NaTlS3 in Cmc2_1, orthorhombic
functional: r2SCAN+rVV10
average volume per atom: 24 Å3/atom

MnVSbO6 in Pbcn
functional: r2SCAN+U
remark: the magnetic order is undecided
max. atomic moment: 4.14 Bohr magnetons
saturation magnetization: 0.59 T
energy gain of the FM state over the most stable alternative spin configuration: 0.0 meV per magnetic atom

KHf4Se8 in R-3m, rhombohedral
functional: r2SCAN
current spin polarisation (positive for majority spin): 0.00 %
min. plasma freq. over all directions: 0.26 eV
maximum plasma frequency over all directions: 2.67 eV
ρλ: 43.7 10⁻¹⁶ Ω m²
ρ0λ along the optimal transport axis: 29.3 10⁻¹⁶ Ω m²
square root of the Fermi-surface average of v_F²: 4.13 10⁵ m/s

Cu2Ta2O7 in P-1, triclinic, temperature: 300, grain: 50, mass of: Ta, mass: 92.9
functional: Boltzmann equation in r2SCAN+U, with Ta's mass set to 92.9
mean relative phonon linewidth at 300 K (BTE, r2SCAN+U, one element's mass changed): 3.53 %
interband tunnelling share of the lattice thermal conductivity at 300 K (Boltzmann equation, r²SCAN+U, modified mass for one element): 25.09 %
proportion of heat-carrying phonon scattering caused by 4-phonon interactions at 300 K (Peierls-Boltzmann equation, r2SCAN with a Hubbard U correction, one element assigned a different mass): 19.2 %
Λ50 at 300 K (phonon BTE, r2SCAN+U, mass of one element changed): 10.4 nm

Cu2SiSe3 in Cc, monoclinic
functional: r2SCAN+D4
εs: 12

MgBe2Se3 in Cc
functional: Boltzmann equation in the hybrid HSE06
HSE06 BTE fraction of phonon thermal conductivity arising from intermode tunneling at 300 K: 0.88 %
HSE06 anisotropy ratio (max/min) of the lattice thermal conductivity at 300 K: 1.05
lowest principal lattice thermal conductivity κ_lat at T = 300 K with the HSE06 hybrid functional: 19.4 W m-1 K-1
HSE06 average phonon linewidth-to-frequency ratio at 300 K: 0.5 %
HSE06-BTE ⟨κl⟩ at 300 K: 19.74 W m-1 K-1

Ca2Si5N8 (11-2) surface in Cc, monoclinic
functional: r2SCAN+rVV10
remark: may be polar
surface energy per unit area: 2.3 J m⁻²

K2Ag5In4 in Fmmm
functional: r2SCAN
average volume per atom: 26 Å3/atom

La2Cd6Sn3 (21-31) surface in P-62m, hexagonal
functional: r2SCAN
surface energy per unit area: 0.7 J m⁻²

Mg3Te2Se in Cc
functional: r2SCAN+rVV10
average volume per atom: 31 Å3/atom

Y3AlO6 in Cmc2_1, orthorhombic
functional: HSE06
calculated energy band gap: 6.1 eV

YInSn in Cmcm, orthorhombic
functional: r2SCAN
bulk modulus K: 61 GPa